First-principles data

Crystal  Space group  System  Functional  Remark  Result
InNiY  P6₃/mmc  -  DFT (PBEsol)  -  DOS near EF (about ±0.2 eV) 0.655 states/eV per atom; energy relative to the P6̄2m phase 106.7 meV/atom
Ta4Mo3Ir  Pmmm  +0.8% biaxial strain in the (001) plane  OFR2  -  DOS near EF (about ±0.2 eV) 0.561 states/eV per atom; total energy per atom referenced to zero strain 2.310 meV/atom; mean in-plane stress (negative in compression) 2.997 GPa
CoPdSi  P4/nmm  -  hybrid DFT (HSE06)  -  DOS near EF (about ±0.2 eV) 0.302 states/eV per atom
AsSe₄Ti  P2/m  on the lattice of TiAsS4  HSE06+D3(BJ)  -  DOS near EF (about ±0.2 eV) 0.282 states/eV per atom
Nb₃Rh  Cmcm  -  DFT (r2SCAN)  -  DOS near EF (about ±0.2 eV) 0.651 states/eV per atom; G_Hill 73.19 GPa; isotropic Young's modulus in the Voigt–Reuss–Hill (VRH) scheme 196.3 GPa; Poisson's ratio (Voigt–Reuss–Hill average) 0.341; polycrystalline P-wave velocity 5.665 km s⁻¹; aggregate shear-wave velocity VS 2.783 km s⁻¹
CdGeNSr₂  P2₁/m  -  DFT (r2SCAN)  -  DOS near EF (about ±0.2 eV) 0.451 states/eV per atom
As₆MoTa₂  C222  -  optB88-vdW  -  DOS near EF (about ±0.2 eV) 0.458 states/eV per atom
CdHg₄Se₂Te₃  C2/m  -  DFT (PBEsol)  -  DOS near EF (about ±0.2 eV) 0.480 states/eV per atom
Mo4AuGeC2  P-6m2  -  HISS  -  DOS near EF (about ±0.2 eV) 0.380 states/eV per atom
Co5Ni  Cmmm  -  HSEsol  -  DOS near EF (about ±0.2 eV) 0.335 states/eV per atom; spin polarisation in the vicinity of the Fermi level -44.62 %; highest spin moment of any atom 2.086 μB
CrMg₆  Fm3̄m  -  AM05  not the ground state  DOS near EF (about ±0.2 eV) 0.525 states/eV per atom; highest spin moment of any atom 3.590 μB
Pd₃Si₄  C2/m  -1% biaxial strain in the (001) plane  N12  -  DOS near EF (about ±0.2 eV) 0.335 states/eV per atom
NbRu₈  I4/mmm  -  vdW-DF2  -  DOS near EF (about ±0.2 eV) 1.169 states/eV per atom
Nb₅Pb  Cmmm  -1% biaxial strain in the (010) plane  DFT (r2SCAN)  -  DOS near EF (about ±0.2 eV) 0.770 states/eV per atom; total energy per atom referenced to zero strain 3.006 meV/atom; mean in-plane stress (negative in compression) -2.609 GPa
Al₂InN₂Sb  Cm  -  mBEEF  -  DOS near EF (about ±0.2 eV) 0.181 states/eV per atom
CdSe  Fm-3m  +1.5% uniaxial strain along [001], other dimensions held  DFT (PBEsol)  -  DOS near EF (about ±0.2 eV) 0.309 states/eV per atom; average vF 4.187 10⁵ m/s; total energy per atom referenced to zero strain 1.550 meV/atom; applied uniaxial stress (σ > 0 for tension) 1.674 GPa
CRu  Immm  on the lattice of RuB  r2SCAN+SOC  -  DOS near EF (about ±0.2 eV) 0.793 states/eV per atom; average vF 3.453 10⁵ m/s
Fe₂NpSi₂  I4/mmm  -  DFT (PBEsol)  -  DOS near EF (about ±0.2 eV) 2.164 states/eV per atom; spin polarisation in the vicinity of the Fermi level 71.15 %; highest spin moment of any atom 3.066 μB
Cu₅La  F4̄3m  -  r2SCAN+SOC  -  DOS near EF (about ±0.2 eV) 0.488 states/eV per atom
δ′-NTi₂  I4₁/amd  -  DFT-LDA  -  DOS near EF (about ±0.2 eV) 0.430 states/eV per atom
Ag₄Mg₅Tl  P4/mmm  +4.5% biaxial strain in the (001) plane, other dimensions held  vdW-DF3-opt2  -  DOS near EF (about ±0.2 eV) 0.316 states/eV per atom
UPdPt4  F-43m  -  mBEEF  -  DOS near EF (about ±0.2 eV) 0.900 states/eV per atom
H₆MgV  R3̄m  -  DFT (PBEsol)  -  DOS near EF (about ±0.2 eV) 0.298 states/eV per atom; spin polarisation in the vicinity of the Fermi level 3.79 %; highest spin moment of any atom 0.167 μB
TaP  Cmcm  +2% biaxial strain in the (001) plane  DFT (r2SCAN)  -  DOS near EF (about ±0.2 eV) 0.365 states/eV per atom; average vF 5.515 10⁵ m/s; total energy per atom referenced to zero strain 6.036 meV/atom; mean in-plane stress (negative in compression) 3.556 GPa
O₂S  P4₂/mnm  -  HSE06+D3(BJ)  -  DOS near EF (about ±0.2 eV) 0.064 states/eV per atom
MoPtSe₆V  Cm  -  DFT-LDA  -  DOS near EF (about ±0.2 eV) 0.312 states/eV per atom
HfNiSi3  Cmmm  -  BEEF-vdW  -  DOS near EF (about ±0.2 eV) 0.205 states/eV per atom
Al₄CuRu  P4/mmm  +0.75% biaxial strain in the (001) plane  DFT (r2SCAN)  -  DOS near EF (about ±0.2 eV) 0.430 states/eV per atom; total energy per atom referenced to zero strain 0.829 meV/atom; mean in-plane stress (negative in compression) 1.208 GPa
LiPt4PdSb  P4/mmm  -  DFT (PBEsol)  -  DOS near EF (about ±0.2 eV) 0.620 states/eV per atom
AlCo₂Mn  Fm3̄m  -  DFT (PBEsol)  -  DOS near EF (about ±0.2 eV) 0.519 states/eV per atom; average vF 1.527 10⁵ m/s; highest spin moment of any atom 2.604 μB
Al₃Cu₃MoNb  Pmm2  +2.4% uniaxial strain along [001]  hybrid DFT (HSE06)  -  DOS near EF (about ±0.2 eV) 0.359 states/eV per atom
CuInMn₂  F4̄3m  -  DFT (PBEsol)  -  DOS near EF (about ±0.2 eV) 0.597 states/eV per atom; average vF 2.912 10⁵ m/s; spin polarisation in the vicinity of the Fermi level -19.68 %; highest spin moment of any atom 3.237 μB